SnSi2N4 in Cc, neutral Sn vacancy, 28-atom cell by SOGGA11 -> total spin moment ms of the cell 4 μB, maximum atom-resolved spin moment 0.589 μB
Cr6ZrGe6 in P6/mmm, no. 191 by r2SCAN+rVV10 -> near-Fermi-level density of states (DOS, window half-width ≈ 0.4 eV) 0.719 states/eV per atom
VNbO5 in Pnma, no. 62, hafnium replacing niobium (Hf_{Nb}), 1 out of 4 by r2SCANh -> calculated widest DOS gap near the Fermi level EF 1.731 eV, calculated HOMO-LUMO gap 0.000 eV, total spin moment ms of the cell 1 μB, maximum atom-resolved spin moment 0.236 μB
W7TaNb in Fmm2, no. 42 by DFT (r2SCAN) -> cell volume per atom 16.3 Å^3/atom
rock-salt TiN in Fm-3m, Ce substituting for Ti, 1 in 16 by DFT-PBEsol (remark: doubtful) -> ΔE_sub 2.83 eV
HfZr3P4 in Pm-3m, As substituting for P (next to 2 Hf and 4 Zr), 1 in 16 by mBEEF (remark: doubtful: it includes the strain energy of another functional's geometry) -> ΔE_sub 0.49 eV
Ge7Si6C3 in R3m, no. 160, arsenic replacing germanium (AsGe) (site 1 of 7), As doping level: 14.3% by BLYP -> near-Fermi-level density of states (DOS, window half-width ≈ 0.4 eV) 0.168 states/eV per atom
InGa4Sb5 in Imm2 by DFT (r2SCAN) -> calculated band gap Eg 0.21 eV
Hg3Cd4Se2Te5 in P1, no. 1, neutral cadmium vacancy (VCd) (site 4 of 4), 28-atom host supercell, chemical potentials taken from the elemental phases by rev-vdW-DF2 -> formation energy 2.22 eV
ZrPS(100) in P4/nmm, no. 129, 5.3 Å slab by mBEEF (remark: doubtful: it includes the strain energy of another functional's geometry) -> surface energy σ 1.03 J/m^2
ScSbSe2Te, arsenic replacing tellurium (AsTe) (next to 3 Sb) in a sheet, 1 out of 6 by vdW-DF3-opt2 (remark: doubtful) -> E_vac − EF 5.28 eV
WMoSe2Te2 in Cm, sheet, 2 layers by r2SCAN+D3(BJ) (remark: doubtful) -> ionization potential 5.04 eV
Ir4YGe6 in I-42m, no. 121, neutral hydrogen in an interstitial position (H_{i}), 33-atom simulation cell by DFT-PBEsol -> near-Fermi-level density of states (DOS, window half-width ≈ 0.4 eV) 0.314 states/eV per atom
ordered FeCo2In0.25Ga0.75 in Pm-3m, no. 221 by PET-OMat-S (machine-learned potential) -> G_VRH 77.59 GPa, aggregate Young's modulus Y (VRH) 203.7 GPa, max. Γ phonon freq. (computed cell) 291.4 cm^-1, ΔE_mix vs. Fm-3m FeCo2Ga and Fm-3m FeCo2In 7.788 meV per atom, Poisson's ratio (Hill) 0.312, polycrystalline longitudinal sound velocity 5.707 km s⁻¹
CdRb2FCl3 in Immm, no. 71, sodium replacing rubidium (NaRb), 1 out of 10 by DFT (r2SCAN) -> lattice constant a 4.423 Å, b lattice parameter 5.194 Å, unit-cell parameter c 16.50 Å, average distance from the impurity site to the 9 nearest atoms 3.317 Å, ΔV/V (per-atom volumes) -1.949 %
NbTi3ZrN5 in R3m, no. 160, neutral niobium vacancy (VNb), 40-atom host supercell, chemical potentials taken from the elemental phases by SOGGA (remark: doubtful: it includes the strain energy of another functional's geometry) -> formation energy 2.11 eV
ordered Hf0.5Zr0.5In0.5Al0.5 in P4mm, no. 99, tin replacing indium (SnIn), 1 out of 8 by hybrid DFT (HSE06) -> near-Fermi-level density of states (DOS, window half-width ≈ 0.4 eV) 0.506 states/eV per atom
Au2Zr(100) in I4/mmm, no. 139, 8.9 Å slab by DFT (r2SCAN) -> average nearest-neighbor distance ⟨dNN⟩ 2.808 Å, vertical distance between the film's topmost and bottommost nuclei 7.066 Å, smallest interatomic separation 2.762 Å
Ga2Ni4VZr in P4/mmm, no. 123 by AM05 -> near-Fermi-level density of states (DOS, window half-width ≈ 0.4 eV) 0.771 states/eV per atom
MgHg4Te5 in Cm, neutral Te vacancy (site 2 of 5), 30-atom cell, from the pure elements by vdW-DF-C09 (remark: doubtful: it includes the strain energy of another functional's geometry) -> formation energy 2.00 eV
ZnSnS2 in Cm, no. 8, two-dimensional structure, 1 ML by DFT (LDA) -> formation energy from the elements -0.37 eV/atom
W2TaTi in P-3m1, no. 164, neutral tungsten vacancy (VW) (next to 4 Ta, 3 Ti and 1 W), 36-atom host supercell, chemical potentials taken from the elemental phases by DFT (r2SCAN) -> formation energy 2.84 eV
SnInAuZr in Pmmm, no. 47, neutral gold vacancy (VAu), 32-atom host supercell, chemical potentials taken from the elemental phases by DFT-PBEsol -> formation energy 1.06 eV
NiTiAs in Pnma, no. 62 by MS1 (remark: doubtful: it includes the strain energy of another functional's geometry) -> formation energy from the elements -0.84 eV/atom
GaRhMg2 in P6_3/mmc, no. 194, silicon replacing gallium (SiGa), 1 out of 8 by PET-MAD-S 1.6 (machine-learned potential) -> ΔE_sub -0.12 eV
La3Fe5O12 in Ia-3d, Ca substituting for La, 1 in 12 by hybrid DFT (HSE06) -> calculated widest DOS gap near the Fermi level EF 2.478 eV, total spin moment ms of the cell 99 μB, maximum atom-resolved spin moment 4.245 μB
SnVTiS6 in R3, no. 146, two-dimensional structure, 2-layer stack by vdW-DF3-opt1 -> near-Fermi-level density of states (DOS, window half-width ≈ 0.2 eV) 0.319 states/eV per atom
Pt3TeS2Se3, sheet by WC (remark: doubtful) -> ionization potential 5.37 eV
Bi2ZnLa6(10-10) in P-62m, no. 189, 15.0 Å slab by hybrid DFT (HSE06) -> near-Fermi-level density of states (DOS, window half-width ≈ 0.2 eV) 1.132 states/eV per atom
Mg5Pd in P4/mmm, (110) surface, 9.1 Å film by SevenNet-0 (machine-learned potential) -> surface energy σ 0.69 J/m^2
GaIr2W(110) in P4/mmm, no. 123, 8.0 Å slab by DFT (r2SCAN) -> E_vac − EF 4.82 eV
ScAgSn2Se4 in P2/m, neutral Sn-on-Sc antisite, 32-atom cell, from the pure elements by DFT (r2SCAN) -> formation energy 3.06 eV